Calculated properties

Task: estimate the r²SCAN result for the (001) surface of tetragonal YFe2B2 in I4/mmm (top layer Y, then B).
Answer: electron work function 3.28 eV

Q: What does r²SCAN give for the (100) surface of orthorhombic Ba2ZrF8 in Pnma (top layer Ba, then 2 F)?
A: The filled surface-state level above E_v is 0.21 eV and the isotropic part of the surface stress tensor (positive for tension) is 0.0 N/m.

Task: estimate the r2SCAN+rVV10 result for monoclinic In2AlSbSe6 in C2/c.
Answer: ionisation energy of the monolayer 5.92 eV, 1L electron affinity 4.09 eV, monolayer thickness excluding van der Waals radii 3.46 Å, interlayer d-spacing of the bulk 6.28 Å and d_min (interlayer, atom to atom) 3.68 Å

Q: What does HSE06 give for a configurationally random alloy of Mg0.625V0.375S in Fm-3m?
A: The computed band-gap energy is 2.88 eV.